Calculated properties

Task: estimate the RPBE//rev-vdW-DF2 result for Ru(acac)2(CO)2 adsorbed on Ru(10-15) precovered with 5.9 Si per nm² (1.69 nm² cell, acac: acetylacetonate) (remark: the same calculation in rev-vdW-DF2 missed its lab check on clean surfaces; an adsorbed state may be short-lived; the clean surface was searched harder than the layer).
Answer: change in adsorption energy from the clean surface (positive if weaker) 1.23 eV

Task: estimate the rev-vdW-DF2 result for HCOO adsorbed on Mo(110) precovered with 1.1 PhMe per nm² (1.75 nm² cell) (remark: this method missed its lab check on clean surfaces; the clean surface's cell may differ in width).
Answer: change in adsorption energy from the clean surface (positive if weaker) -0.05 eV

Q: What does r²SCAN+rVV10//rev-vdW-DF2 give for Rh(hfac)(CO)2 adsorbed on Rh(111) precovered with 10.2 Si per nm² (1.57 nm² cell, hfac: hexafluoroacetylacetonate) (remark: the same calculation in rev-vdW-DF2 missed its lab check on clean surfaces; the surface itself rearranges; the slab's lower magnetic state isn't used; it binds differently on the clean surface)?
A: The change in adsorption energy from the clean surface (positive if weaker) is 0.43 eV.